Relaxed structures from a DFT study of Ti at the coincidence interface of Ru(0001) with β-Si3N4(0001)

They can include metastable forms and reference structures, such as a clean host or a free molecule. Learned potentials proposed many of the starting structures, and made any amorphous part.

A periodic cell (N96Ru149Si72Ti), relaxed in r2SCAN with the first 67 atoms held:
318
Lattice="13.5215 0 0 -6.7608 11.71 0 0 0 24.551" pbc="T T T"
Ru 2.24 0.791 0.638
Ru 4.955 5.45 0.638
Ru -3.128 5.488 0.618
Ru -0.438 5.472 0.638
Ru 6.314 7.772 0.618
Ru -3.189 10.163 0.618
Ru 4.944 0.763 0.735
Ru -0.457 0.888 0.662
Ru -1.814 3.144 0.735
Ru 6.22 3.066 0.662
Ru 9.002 3.11 0.68
Ru 7.588 5.405 0.707
Ru -1.715 7.775 0.707
Ru 0.995 7.759 0.662
Ru 3.627 7.806 0.735
Ru -0.434 10.147 0.68
Ru -5.877 10.243 0.707
Ru 4.95 10.166 0.68
Ru 7.614 0.785 0.839
Ru 10.392 0.82 0.839
Ru 3.578 3.05 0.823
Ru 0.849 3.183 0.823
Ru 2.329 5.48 0.823
Ru -4.508 7.808 0.788
Ru 2.273 10.108 0.839
N 11.282 1.07 21.818
N 2.063 1.39 21.819
N 6.953 1.432 21.818
N 4.525 4.998 21.819
N 0.169 5.326 21.819
N 8.827 5.316 21.804
N -2.257 8.893 21.804
N 2.044 9.211 21.818
N 6.948 9.215 21.804
Si 9.543 3.704 21.879
Si -1.563 5.524 21.944
Si 5.563 6.399 21.944
Si 5.194 9.401 21.879
Si -1.219 10.318 21.879
Si -4.003 11.5 21.944
N 4.497 0.027 22.009
Si 5.221 1.648 21.953
Si -1.186 2.462 21.953
N -2.228 3.9 22.009
Si 2.723 7.603 21.953
N 4.488 7.787 22.009
N 9.013 0.001 23.216
Si 10.805 0.17 23.215
Si 7.971 1.469 23.215
N 8.974 2.833 23.203
N 2.252 3.904 23.213
Si 8.375 6.158 23.232
N -4.508 7.808 23.184
Si -2.761 8.08 23.232
Si 7.904 9.185 23.232
Si 1.502 10.075 23.215
N -0.181 10.261 23.203
N 4.724 10.329 23.203
Si 1.597 2.174 23.281
Si 4.079 4.202 23.281
Si 1.082 5.337 23.281
N -0.166 2.264 23.372
N 4.882 2.631 23.372
N -2.109 6.414 23.38
N 6.606 6.427 23.38
N 2.041 6.818 23.372
N -4.501 10.583 23.38
Ru 10.341 3.926 2.737
Ru 4.982 8.606 2.736
Ru -1.806 10.902 2.737
Ru 0.912 1.544 2.779
Ru 3.594 1.51 2.805
Ru 6.288 1.57 2.786
Ru 11.733 1.581 2.787
Ru -0.496 3.942 2.808
Ru 2.251 3.908 2.819
Ru 4.965 3.929 2.779
Ru 7.648 3.892 2.772
Ru -1.831 6.237 2.847
Ru 0.874 6.248 2.779
Ru 9.012 6.205 2.757
Ru 3.654 6.266 2.809
Ru 6.308 6.275 2.839
Ru -3.119 8.61 2.758
Ru -0.434 8.59 2.764
Ru 2.255 8.57 2.786
Ru 7.624 8.616 2.756
Ru -4.49 10.919 2.843
Ru 6.299 10.95 2.761
Ru 8.991 1.585 2.861
Ru 0.892 10.905 2.864
Ru 3.63 10.943 2.861
Ru 2.244 0.782 4.907
Ru 4.953 0.775 4.934
Ru 7.64 0.786 4.939
Ru 10.366 0.797 4.928
Ru 13.06 0.788 4.924
Ru 0.88 3.12 4.923
Ru 3.606 3.118 4.924
Ru 6.302 3.126 4.921
Ru 9.006 3.148 4.921
Ru 11.703 3.127 4.936
Ru -0.46 5.474 4.912
Ru 2.245 5.484 4.924
Ru 4.954 5.467 4.916
Ru 7.657 5.46 4.903
Ru 10.348 5.459 4.932
Ru -1.807 7.82 4.906
Ru 0.895 7.811 4.927
Ru 3.603 7.822 4.932
Ru 6.297 7.828 4.916
Ru 9.008 7.812 4.906
Ru -3.149 10.15 4.921
Ru -0.477 10.145 4.926
Ru 2.256 10.142 4.933
Ru 4.967 10.142 4.92
Ru 7.645 10.152 4.905
Ru 2.243 3.914 7.042
Ru 9.015 6.265 7.037
Ru -3.178 8.59 7.049
Ru 7.668 8.582 7.044
Ru 0.892 1.574 7.09
Ru 3.601 1.587 7.092
Ru 6.306 1.581 7.082
Ru 9.01 1.569 7.084
Ru 11.726 1.557 7.091
Ru -0.444 3.898 7.094
Ru 4.936 3.912 7.074
Ru 7.663 3.908 7.084
Ru 10.366 3.903 7.065
Ru 3.577 6.249 7.093
Ru -1.815 6.26 7.092
Ru 0.898 6.255 7.09
Ru 6.297 6.256 7.062
Ru -0.461 8.603 7.07
Ru 2.225 8.589 7.088
Ru 4.927 8.601 7.067
Ru -4.521 10.935 7.079
Ru -1.804 10.948 7.072
Ru 0.888 10.945 7.089
Ru 3.594 10.937 7.087
Ru 6.295 10.935 7.064
Ru 7.703 5.45 9.148
Ru 6.307 7.841 9.128
Ru 2.24 0.813 9.162
Ru 7.657 0.813 9.219
Ru 10.36 0.783 9.212
Ru 13.082 0.759 9.25
Ru 4.946 0.856 9.205
Ru -1.759 3.097 9.211
Ru 9.001 3.127 9.209
Ru 6.31 3.182 9.2
Ru 4.923 5.448 9.16
Ru -0.439 5.466 9.162
Ru 10.323 5.467 9.173
Ru 0.851 7.816 9.247
Ru 3.531 7.791 9.208
Ru 9.001 7.809 9.241
Ru -1.837 7.875 9.16
Ru -3.165 10.142 9.15
Ru 7.613 10.107 9.15
Ru -0.453 10.165 9.213
Ru 2.227 10.155 9.215
Ru 4.936 10.166 9.205
Ru 0.893 3.098 9.259
Ru 3.618 3.143 9.255
Ru 2.213 5.493 9.261
Ru -1.847 6.284 11.116
Ru 6.315 6.295 11.084
Ru -4.529 10.888 11.112
Ru 10.492 3.916 11.239
Ru 4.885 8.499 11.223
Ru -1.879 11.044 11.218
Ru 11.704 1.431 11.283
Ru 9.023 1.531 11.27
Ru 6.418 1.682 11.261
Ru 2.244 3.916 11.255
Ru 9.013 6.181 11.306
Ru -0.556 8.572 11.336
Ru 7.58 8.599 11.305
Ru -3.121 8.659 11.313
Ru 2.12 8.668 11.288
Ru 3.532 10.947 11.259
Ru 6.376 10.873 11.319
Ru 0.921 10.996 11.266
Ru 0.965 1.515 11.366
Ru 3.56 1.666 11.379
Ru -0.35 3.907 11.363
Ru 4.929 4 11.363
Ru 0.816 6.229 11.351
Ru 3.534 6.19 11.369
Ti 7.645 4.11 11.541
N 2.121 1.384 13.226
N 4.51 5.025 13.227
N 0.192 5.31 13.221
N -2.138 8.772 13.225
N 7.026 9.346 13.23
N 11.345 1.208 13.33
N 6.86 1.455 13.313
Si 5.137 1.568 13.318
Si -1.146 2.58 13.322
N 8.635 5.157 13.254
Si -1.536 5.599 13.282
Si 5.646 6.367 13.275
Si 2.882 7.551 13.333
N 2.168 9.11 13.323
Si 5.321 9.52 13.315
Si -1.131 10.166 13.306
Si -4.021 11.445 13.284
Si 9.509 3.674 13.392
N -2.292 3.971 13.374
N 4.65 7.871 13.357
N -2.222 11.576 13.357
N 2.272 3.898 14.531
N 2.273 11.701 14.546
Si 10.787 0.25 14.627
Si 7.944 1.384 14.634
Si 1.599 2.287 14.628
Si 4.005 4.111 14.624
Si 1.228 5.3 14.624
Si 8.296 6.158 14.636
N 9.033 7.769 14.562
Si -2.736 7.96 14.634
Si 8.02 9.219 14.637
Si 1.616 10.059 14.627
N -0.143 2.507 14.734
N 4.685 2.489 14.725
N -2.02 6.385 14.745
N 6.573 6.364 14.741
N 2.291 6.698 14.729
N -0.139 10.228 14.707
N 4.764 10.357 14.706
N -4.486 10.629 14.743
N 9.008 2.786 14.759
N 11.291 1.048 16.116
N 2.045 1.421 16.104
N 6.989 1.422 16.114
Si 5.235 1.618 16.141
Si -1.183 2.465 16.145
N -2.233 3.888 16.126
N 4.525 4.936 16.1
N 0.247 5.337 16.098
N 8.798 5.309 16.103
Si -1.513 5.504 16.147
Si 5.554 6.375 16.141
Si 2.763 7.61 16.146
N 4.519 7.81 16.112
N -2.233 8.838 16.087
N 2.056 9.224 16.116
N 7.004 9.235 16.088
Si 5.244 9.429 16.117
Si -1.188 10.268 16.115
Si -3.986 11.518 16.144
N -2.227 11.705 16.111
Si 9.527 3.698 16.155
Si 10.786 0.189 17.538
Si 7.979 1.418 17.544
Si 1.554 2.281 17.541
N 2.266 3.898 17.524
Si 4.023 4.088 17.539
Si 1.225 5.326 17.541
Si 8.308 6.185 17.532
N -4.495 7.8 17.516
Si -2.737 7.988 17.526
Si 7.986 9.229 17.529
Si 1.554 10.086 17.538
N 2.266 11.705 17.529
N -0.205 2.453 17.586
N 4.753 2.479 17.579
N 9.01 2.856 17.578
N -2.002 6.377 17.577
N 6.546 6.356 17.578
N 2.252 6.764 17.583
N -0.209 10.256 17.554
N 4.759 10.287 17.552
N -4.506 10.671 17.579
N 11.296 1.032 18.981
N 2.026 1.419 18.987
N 6.987 1.445 18.982
Si 5.227 1.616 19.026
Si -1.199 2.473 19.027
Si 9.521 3.713 19.004
N -2.243 3.902 19.034
N 4.529 4.937 18.983
N 0.231 5.346 18.982
N 8.784 5.323 18.973
Si -1.529 5.518 19.024
Si 5.556 6.376 19.021
Si 2.755 7.612 19.029
N 4.514 7.801 19.029
N -2.232 8.839 18.965
N 2.021 9.221 18.983
N 6.992 9.25 18.966
Si 5.229 9.418 18.989
Si -1.205 10.282 18.988
Si -4.004 11.519 19.024
N -2.249 11.709 19.029
N 9.017 -0.001 20.439
Si 10.781 0.18 20.407
Si 7.979 1.434 20.411
Si 1.542 2.285 20.419
N 9.021 2.863 20.427
N 2.257 3.903 20.442
Si 4.015 4.093 20.418
Si 1.212 5.33 20.42
Si 8.3 6.195 20.398
N -4.504 7.807 20.417
Si -2.749 7.992 20.396
Si 7.979 9.233 20.399
Si 1.531 10.092 20.408
N -0.228 10.279 20.42
N 4.737 10.272 20.417
N -0.213 2.461 20.473
N 4.739 2.485 20.469
N -2.026 6.382 20.465
N 6.543 6.373 20.468
N 2.243 6.762 20.471
N -4.509 10.665 20.468

A periodic cell (N96Ru149Si72Ti), relaxed in r2SCAN with the first 67 atoms held:
318
Lattice="13.5215 0 0 -6.7608 11.71 0 0 0 24.551" pbc="T T T"
Ru 2.24 0.791 0.638
Ru 4.955 5.45 0.638
Ru -3.128 5.488 0.618
Ru -0.438 5.472 0.638
Ru 6.314 7.772 0.618
Ru -3.189 10.163 0.618
Ru 4.944 0.763 0.735
Ru -0.457 0.888 0.662
Ru -1.814 3.144 0.735
Ru 6.22 3.066 0.662
Ru 9.002 3.11 0.68
Ru 7.588 5.405 0.707
Ru -1.715 7.775 0.707
Ru 0.995 7.759 0.662
Ru 3.627 7.806 0.735
Ru -0.434 10.147 0.68
Ru -5.877 10.243 0.707
Ru 4.95 10.166 0.68
Ru 7.614 0.785 0.839
Ru 10.392 0.82 0.839
Ru 3.578 3.05 0.823
Ru 0.849 3.183 0.823
Ru 2.329 5.48 0.823
Ru -4.508 7.808 0.788
Ru 2.273 10.108 0.839
N 11.282 1.07 21.818
N 2.063 1.39 21.819
N 6.953 1.432 21.818
N 4.525 4.998 21.819
N 0.169 5.326 21.819
N 8.827 5.316 21.804
N -2.257 8.893 21.804
N 2.044 9.211 21.818
N 6.948 9.215 21.804
Si 9.543 3.704 21.879
Si -1.563 5.524 21.944
Si 5.563 6.399 21.944
Si 5.194 9.401 21.879
Si -1.219 10.318 21.879
Si -4.003 11.5 21.944
N 4.497 0.027 22.009
Si 5.221 1.648 21.953
Si -1.186 2.462 21.953
N -2.228 3.9 22.009
Si 2.723 7.603 21.953
N 4.488 7.787 22.009
N 9.013 0.001 23.216
Si 10.805 0.17 23.215
Si 7.971 1.469 23.215
N 8.974 2.833 23.203
N 2.252 3.904 23.213
Si 8.375 6.158 23.232
N -4.508 7.808 23.184
Si -2.761 8.08 23.232
Si 7.904 9.185 23.232
Si 1.502 10.075 23.215
N -0.181 10.261 23.203
N 4.724 10.329 23.203
Si 1.597 2.174 23.281
Si 4.079 4.202 23.281
Si 1.082 5.337 23.281
N -0.166 2.264 23.372
N 4.882 2.631 23.372
N -2.109 6.414 23.38
N 6.606 6.427 23.38
N 2.041 6.818 23.372
N -4.501 10.583 23.38
Ru 10.338 3.925 2.737
Ru 4.982 8.607 2.736
Ru -1.807 10.904 2.735
Ru 0.913 1.546 2.778
Ru 3.593 1.513 2.805
Ru 6.286 1.573 2.786
Ru 11.732 1.581 2.787
Ru -0.494 3.946 2.812
Ru 2.253 3.909 2.821
Ru 4.964 3.929 2.78
Ru 7.648 3.895 2.762
Ru -1.829 6.24 2.84
Ru 0.875 6.248 2.778
Ru 9.008 6.206 2.757
Ru 3.653 6.269 2.809
Ru 6.309 6.275 2.841
Ru -3.12 8.614 2.756
Ru -0.434 8.592 2.763
Ru 2.256 8.571 2.786
Ru 7.623 8.618 2.757
Ru -4.492 10.922 2.844
Ru 6.299 10.952 2.764
Ru 8.991 1.587 2.861
Ru 0.891 10.905 2.862
Ru 3.632 10.944 2.861
Ru 2.244 0.785 4.908
Ru 4.952 0.781 4.933
Ru 7.638 0.787 4.927
Ru 10.36 0.8 4.928
Ru 13.063 0.791 4.931
Ru 0.879 3.127 4.923
Ru 3.61 3.123 4.93
Ru 6.301 3.128 4.923
Ru 11.701 3.135 4.932
Ru 9.006 3.151 4.919
Ru -0.464 5.479 4.912
Ru 2.245 5.486 4.929
Ru 4.956 5.472 4.911
Ru 7.658 5.466 4.903
Ru 10.35 5.463 4.918
Ru -1.809 7.828 4.898
Ru 0.896 7.818 4.926
Ru 3.603 7.825 4.933
Ru 6.297 7.827 4.921
Ru 9.006 7.816 4.905
Ru -0.479 10.148 4.923
Ru 2.255 10.145 4.93
Ru 4.967 10.143 4.922
Ru -3.152 10.156 4.921
Ru 7.644 10.159 4.91
Ru 2.243 3.924 7.043
Ru 9.008 6.274 7.046
Ru -3.182 8.601 7.048
Ru 7.665 8.591 7.049
Ru 11.729 1.546 7.067
Ru 0.885 1.577 7.082
Ru 3.597 1.596 7.096
Ru 6.299 1.596 7.087
Ru 9.01 1.574 7.077
Ru -0.44 3.911 7.103
Ru 4.944 3.915 7.088
Ru 7.655 3.918 7.06
Ru 10.361 3.91 7.065
Ru -1.818 6.275 7.073
Ru 0.903 6.258 7.078
Ru 3.577 6.253 7.098
Ru 6.308 6.257 7.081
Ru -0.463 8.61 7.063
Ru 2.227 8.595 7.087
Ru 4.931 8.603 7.075
Ru -4.526 10.947 7.086
Ru 0.887 10.947 7.082
Ru 3.593 10.937 7.085
Ru 6.293 10.939 7.072
Ru -1.808 10.957 7.072
Ru 10.341 5.492 9.144
Ru 6.308 7.835 9.15
Ru -1.841 7.888 9.147
Ru 2.23 0.838 9.166
Ru 7.651 0.812 9.202
Ru 10.354 0.783 9.204
Ru 4.94 0.87 9.212
Ru -1.766 3.093 9.155
Ru 8.994 3.122 9.19
Ru 6.313 3.177 9.239
Ru -0.453 5.481 9.171
Ru 4.928 5.467 9.162
Ru 7.713 5.471 9.155
Ru 0.851 7.829 9.243
Ru 3.531 7.795 9.214
Ru 8.999 7.825 9.235
Ru 7.61 10.117 9.156
Ru -3.173 10.157 9.157
Ru -0.458 10.173 9.206
Ru 2.225 10.163 9.214
Ru 4.933 10.17 9.211
Ru -0.437 0.781 9.268
Ru 0.869 3.114 9.256
Ru 3.622 3.152 9.265
Ru 2.205 5.499 9.266
Ru -1.884 6.318 11.126
Ru 6.358 6.285 11.107
Ru -4.541 10.924 11.116
Ru 10.491 3.917 11.163
Ru 4.892 8.495 11.227
Ru -1.885 11.056 11.217
Ru 11.697 1.428 11.277
Ru 9.021 1.535 11.254
Ru 6.413 1.659 11.278
Ru 2.252 3.924 11.255
Ru 4.973 4.009 11.348
Ru 7.677 4.016 11.314
Ru 9.031 6.195 11.311
Ru 0.827 6.252 11.335
Ru -0.564 8.593 11.325
Ru 7.586 8.612 11.311
Ru -3.139 8.67 11.312
Ru 2.127 8.687 11.29
Ru 6.369 10.877 11.326
Ru 0.91 11.006 11.26
Ru 3.521 10.954 11.257
Ru 3.534 1.675 11.398
Ti -0.379 4.031 11.439
Ru 3.53 6.174 11.385
Ru 0.909 1.552 11.454
N 2.131 1.375 13.24
N -2.192 3.915 13.243
N 4.516 5.019 13.223
N 8.757 5.242 13.236
N 0.202 5.293 13.224
N -2.144 8.758 13.221
N 7.023 9.348 13.242
N 11.295 1.141 13.334
N 6.84 1.378 13.312
Si 5.124 1.537 13.324
Si 9.491 3.683 13.279
Si -1.528 5.604 13.287
Si 5.646 6.367 13.282
Si 2.88 7.539 13.334
N 2.162 9.095 13.328
Si 5.319 9.512 13.325
Si -1.135 10.15 13.305
Si -4.025 11.431 13.292
Si -1.131 2.428 13.368
N 4.649 7.865 13.362
N -2.232 11.551 13.358
N 2.272 3.89 14.537
Si 10.762 0.215 14.65
Si 7.946 1.385 14.615
Si 1.611 2.275 14.644
Si 4.007 4.102 14.619
Si 1.227 5.297 14.622
Si 8.314 6.171 14.633
N -4.488 7.783 14.578
Si -2.738 7.955 14.636
Si 8.016 9.222 14.65
Si 1.606 10.044 14.632
N 2.256 11.686 14.564
N 4.687 2.478 14.721
N 9.005 2.809 14.685
N -2.029 6.369 14.748
N 6.585 6.35 14.737
N 2.295 6.688 14.734
N -0.146 10.204 14.708
N 4.753 10.335 14.722
N -0.136 2.445 14.769
N -4.489 10.628 14.755
N 11.278 1.035 16.125
N 2.061 1.416 16.119
N 6.998 1.432 16.103
Si 5.243 1.614 16.139
Si 9.523 3.694 16.112
N -2.233 3.874 16.099
N 4.53 4.924 16.096
N 0.246 5.325 16.099
N 8.803 5.308 16.095
Si -1.513 5.489 16.146
Si 5.561 6.361 16.139
Si 2.766 7.599 16.149
N 4.524 7.795 16.116
N -2.23 8.828 16.088
N 2.055 9.213 16.12
N 7.002 9.23 16.098
Si 5.243 9.415 16.128
Si -1.187 10.257 16.116
N -2.219 11.699 16.113
Si -1.19 2.446 16.163
Si -3.978 11.513 16.154
Si 10.781 0.178 17.548
Si 7.983 1.417 17.536
Si 1.556 2.275 17.549
N 2.267 3.892 17.527
Si 4.025 4.082 17.537
Si 1.225 5.319 17.543
Si 8.311 6.177 17.527
N -4.493 7.793 17.52
Si -2.736 7.979 17.527
Si 7.989 9.223 17.535
Si 1.554 10.079 17.541
N 2.263 11.697 17.535
N -0.205 2.444 17.596
N 4.757 2.474 17.578
N 9.015 2.855 17.551
N 6.549 6.347 17.578
N -2.003 6.367 17.575
N 2.254 6.756 17.587
N -0.208 10.25 17.554
N 4.755 10.278 17.559
N -4.502 10.664 17.586
N 11.294 1.027 18.986
N 2.028 1.414 18.993
N 6.991 1.446 18.977
Si 5.23 1.614 19.025
Si -1.2 2.467 19.034
Si 9.522 3.707 18.988
N -2.242 3.896 19.028
N 4.53 4.932 18.981
N 0.231 5.341 18.983
N 8.786 5.317 18.97
Si -1.529 5.512 19.024
Si 5.558 6.37 19.02
Si 2.756 7.607 19.03
N 4.515 7.795 19.031
N -2.23 8.833 18.965
N 2.021 9.216 18.986
N 6.993 9.245 18.97
Si 5.229 9.412 18.994
Si -1.205 10.277 18.988
Si -4.002 11.515 19.028
N -2.247 11.706 19.03
Si 10.779 0.177 20.411
Si 7.979 1.434 20.409
Si 1.543 2.284 20.421
N 9.022 2.863 20.42
N 2.257 3.901 20.443
Si 4.016 4.091 20.417
Si 1.213 5.328 20.421
Si 8.301 6.191 20.396
N -4.503 7.803 20.418
Si -2.748 7.989 20.396
Si 7.98 9.23 20.401
Si 1.531 10.09 20.408
N -0.228 10.277 20.42
N 4.736 10.27 20.419
N 2.256 11.707 20.441
N -0.212 2.46 20.476
N 4.741 2.483 20.468
N -2.026 6.378 20.464
N 6.544 6.37 20.467
N 2.244 6.759 20.473
N -4.507 10.661 20.47

A periodic cell (N96Ru149Si72Ti), relaxed in r2SCAN with the first 67 atoms held:
318
Lattice="13.5215 0 0 -6.7608 11.71 0 0 0 24.551" pbc="T T T"
Ru 2.24 0.791 0.638
Ru 4.955 5.45 0.638
Ru -3.128 5.488 0.618
Ru -0.438 5.472 0.638
Ru 6.314 7.772 0.618
Ru -3.189 10.163 0.618
Ru 4.944 0.763 0.735
Ru -0.457 0.888 0.662
Ru -1.814 3.144 0.735
Ru 6.22 3.066 0.662
Ru 9.002 3.11 0.68
Ru 7.588 5.405 0.707
Ru -1.715 7.775 0.707
Ru 0.995 7.759 0.662
Ru 3.627 7.806 0.735
Ru -0.434 10.147 0.68
Ru -5.877 10.243 0.707
Ru 4.95 10.166 0.68
Ru 7.614 0.785 0.839
Ru 10.392 0.82 0.839
Ru 3.578 3.05 0.823
Ru 0.849 3.183 0.823
Ru 2.329 5.48 0.823
Ru -4.508 7.808 0.788
Ru 2.273 10.108 0.839
N 11.282 1.07 21.818
N 2.063 1.39 21.819
N 6.953 1.432 21.818
N 4.525 4.998 21.819
N 0.169 5.326 21.819
N 8.827 5.316 21.804
N -2.257 8.893 21.804
N 2.044 9.211 21.818
N 6.948 9.215 21.804
Si 9.543 3.704 21.879
Si -1.563 5.524 21.944
Si 5.563 6.399 21.944
Si 5.194 9.401 21.879
Si -1.219 10.318 21.879
Si -4.003 11.5 21.944
N 4.497 0.027 22.009
Si 5.221 1.648 21.953
Si -1.186 2.462 21.953
N -2.228 3.9 22.009
Si 2.723 7.603 21.953
N 4.488 7.787 22.009
N 9.013 0.001 23.216
Si 10.805 0.17 23.215
Si 7.971 1.469 23.215
N 8.974 2.833 23.203
N 2.252 3.904 23.213
Si 8.375 6.158 23.232
N -4.508 7.808 23.184
Si -2.761 8.08 23.232
Si 7.904 9.185 23.232
Si 1.502 10.075 23.215
N -0.181 10.261 23.203
N 4.724 10.329 23.203
Si 1.597 2.174 23.281
Si 4.079 4.202 23.281
Si 1.082 5.337 23.281
N -0.166 2.264 23.372
N 4.882 2.631 23.372
N -2.109 6.414 23.38
N 6.606 6.427 23.38
N 2.041 6.818 23.372
N -4.501 10.583 23.38
Ru 10.338 3.918 2.737
Ru 4.984 8.602 2.736
Ru -1.806 10.898 2.735
Ru 0.915 1.54 2.777
Ru 3.593 1.506 2.807
Ru 6.288 1.567 2.788
Ru 11.731 1.574 2.798
Ru -0.493 3.938 2.804
Ru 2.25 3.902 2.822
Ru 4.965 3.923 2.78
Ru 7.65 3.888 2.762
Ru -1.827 6.232 2.841
Ru 0.876 6.242 2.779
Ru 9.01 6.199 2.756
Ru 3.655 6.262 2.809
Ru 6.311 6.267 2.843
Ru -3.117 8.606 2.756
Ru -0.433 8.585 2.762
Ru 2.257 8.564 2.786
Ru 7.622 8.61 2.757
Ru -4.49 10.914 2.841
Ru 6.299 10.943 2.765
Ru 8.991 1.581 2.861
Ru 0.892 10.9 2.861
Ru 3.633 10.935 2.86
Ru 2.247 0.771 4.91
Ru 4.956 0.767 4.932
Ru 7.639 0.774 4.932
Ru 10.364 0.788 4.933
Ru 13.061 0.778 4.925
Ru 0.881 3.108 4.936
Ru 3.612 3.11 4.928
Ru 6.305 3.114 4.925
Ru 9.012 3.136 4.928
Ru 11.703 3.115 4.933
Ru -0.457 5.465 4.909
Ru 2.249 5.473 4.928
Ru 4.958 5.457 4.911
Ru 7.661 5.451 4.907
Ru 10.351 5.45 4.918
Ru -1.805 7.808 4.9
Ru 0.897 7.8 4.924
Ru 3.604 7.81 4.935
Ru 6.298 7.813 4.924
Ru 9.009 7.802 4.9
Ru -3.15 10.141 4.919
Ru -0.475 10.135 4.922
Ru 2.255 10.127 4.928
Ru 4.969 10.13 4.934
Ru 7.647 10.141 4.903
Ru 9.014 6.254 7.042
Ru -3.176 8.576 7.04
Ru 7.668 8.566 7.045
Ru 11.726 1.536 7.113
Ru 0.896 1.563 7.081
Ru 3.604 1.575 7.095
Ru 6.306 1.575 7.09
Ru 9.008 1.56 7.078
Ru -0.439 3.882 7.084
Ru 2.246 3.896 7.052
Ru 4.949 3.892 7.092
Ru 7.667 3.891 7.071
Ru 10.365 3.879 7.068
Ru -1.809 6.244 7.081
Ru 0.902 6.234 7.087
Ru 3.583 6.23 7.095
Ru 6.311 6.232 7.081
Ru -0.46 8.587 7.061
Ru 2.228 8.567 7.088
Ru 4.938 8.582 7.076
Ru -4.52 10.921 7.083
Ru -1.801 10.936 7.068
Ru 0.891 10.924 7.083
Ru 3.603 10.902 7.069
Ru 6.295 10.912 7.066
Ru 10.342 5.458 9.144
Ru -1.838 7.855 9.148
Ru -3.162 10.122 9.146
Ru 7.618 10.086 9.148
Ru 10.363 0.742 9.203
Ru 13.067 0.744 9.239
Ru 2.241 0.792 9.163
Ru 4.954 0.841 9.209
Ru 7.652 0.778 9.203
Ru -1.751 3.069 9.198
Ru 6.319 3.149 9.248
Ru 9.024 3.096 9.217
Ru -0.433 5.441 9.161
Ru 4.931 5.441 9.165
Ru 7.722 5.447 9.151
Ru 0.844 7.785 9.237
Ru 3.53 7.761 9.21
Ru 6.317 7.802 9.15
Ru 9.009 7.796 9.226
Ru -0.453 10.144 9.205
Ru 2.228 10.125 9.199
Ru 4.94 10.151 9.229
Ru 0.878 3.073 9.276
Ru 3.628 3.131 9.264
Ru 2.216 5.471 9.268
Ru 6.354 6.248 11.108
Ru -1.848 6.269 11.103
Ru -4.523 10.869 11.112
Ru 9.003 1.531 11.247
Ru 10.498 3.889 11.224
Ru 4.896 8.457 11.213
Ru -1.883 11.027 11.215
Ru 6.416 1.628 11.283
Ru 2.241 3.885 11.261
Ru 7.703 3.978 11.32
Ru 9.028 6.19 11.305
Ru -3.124 8.628 11.307
Ru -0.566 8.553 11.323
Ru 2.103 8.613 11.279
Ru 7.606 8.56 11.31
Ru 3.525 10.839 11.287
Ru 6.385 10.815 11.346
Ru 0.923 10.958 11.252
Ti 11.669 1.29 11.421
Ru 0.986 1.499 11.354
Ru 3.581 1.65 11.378
Ru -0.361 3.862 11.399
Ru 4.967 3.981 11.357
Ru 3.546 6.145 11.388
Ru 0.816 6.21 11.359
N 2.102 1.406 13.233
N 4.516 5.052 13.222
N 0.153 5.308 13.229
N 8.672 5.304 13.227
N -2.14 8.783 13.222
N 7.007 9.389 13.215
N 11.378 1.262 13.346
N 6.825 1.4 13.322
Si 5.116 1.565 13.331
Si 9.393 3.747 13.313
Si -1.579 5.624 13.283
Si 5.636 6.41 13.282
Si 2.882 7.584 13.322
N 2.197 9.17 13.303
Si 5.293 9.576 13.3
Si -1.14 10.181 13.305
Si -4.048 11.467 13.28
Si -1.16 2.7 13.392
N 11.148 4.016 13.39
N 4.647 7.913 13.357
N -2.249 11.578 13.353
N 9.041 0.038 14.543
N 2.267 3.928 14.523
Si 10.794 0.302 14.648
Si 7.929 1.415 14.623
Si 1.592 2.316 14.636
Si 4.002 4.137 14.618
Si 1.212 5.326 14.619
Si 8.286 6.225 14.639
N -4.502 7.828 14.574
Si -2.748 7.996 14.639
Si 7.998 9.265 14.633
Si 1.621 10.099 14.619
N 4.676 2.51 14.724
N 8.951 2.85 14.708
N 6.563 6.404 14.745
N 2.271 6.735 14.715
N -0.139 10.246 14.702
N 4.762 10.404 14.712
N -4.506 10.666 14.745
N -0.147 2.564 14.779
N -2.034 6.42 14.75
N 4.53 0.018 16.107
N 11.284 1.083 16.14
N 2.039 1.447 16.108
N 6.983 1.442 16.111
Si 5.231 1.64 16.141
Si 9.507 3.731 16.12
N -2.247 3.916 16.124
N 4.519 4.959 16.098
N 8.789 5.346 16.09
N 0.238 5.366 16.097
Si -1.524 5.533 16.145
Si 5.544 6.403 16.143
Si 2.751 7.638 16.139
N 4.507 7.838 16.108
N -2.238 8.866 16.091
N 2.054 9.256 16.108
N 6.991 9.264 16.087
Si 5.233 9.459 16.115
Si -1.189 10.291 16.114
Si -3.992 11.544 16.145
Si -1.192 2.501 16.177
N 9.022 0.016 17.53
Si 7.975 1.44 17.537
Si 1.55 2.302 17.549
N 2.261 3.919 17.522
Si 4.018 4.107 17.537
Si 1.219 5.347 17.538
Si 8.302 6.205 17.529
N -4.501 7.821 17.517
Si -2.744 8.009 17.527
Si 7.98 9.249 17.526
Si 1.551 10.107 17.538
Si 10.779 0.208 17.55
N -0.207 2.476 17.607
N 4.749 2.498 17.58
N 9.002 2.881 17.553
N -2.009 6.398 17.58
N 6.539 6.377 17.579
N 2.246 6.785 17.576
N -0.212 10.274 17.553
N 4.751 10.307 17.557
N -4.511 10.69 17.577
N 4.51 0.011 19.027
N 11.291 1.046 18.992
N 2.026 1.431 18.988
N 6.985 1.46 18.979
Si 5.225 1.629 19.025
Si -1.204 2.486 19.041
Si 9.516 3.725 18.991
N -2.247 3.914 19.034
N 4.525 4.949 18.984
N 8.78 5.335 18.967
N 0.227 5.361 18.981
Si -1.533 5.53 19.022
Si 5.553 6.388 19.023
Si 2.752 7.625 19.025
N 4.51 7.813 19.028
N -2.236 8.852 18.968
N 2.018 9.235 18.979
N 6.988 9.263 18.965
Si 5.225 9.429 18.989
Si -1.208 10.294 18.988
Si -4.006 11.53 19.024
N 9.014 0.004 20.44
Si 10.777 0.183 20.411
Si 7.977 1.441 20.408
Si 1.543 2.292 20.422
N 9.019 2.871 20.418
N 2.255 3.91 20.441
Si 4.013 4.099 20.417
Si 1.21 5.337 20.418
Si 8.299 6.2 20.398
N -4.506 7.812 20.416
Si -2.751 7.998 20.396
Si 7.977 9.239 20.397
Si 1.529 10.097 20.409
N -0.229 10.285 20.42
N 4.734 10.277 20.42
N -0.212 2.469 20.479
N 4.738 2.49 20.47
N -2.027 6.387 20.467
N 6.542 6.379 20.468
N 2.242 6.769 20.467
N -4.51 10.67 20.465
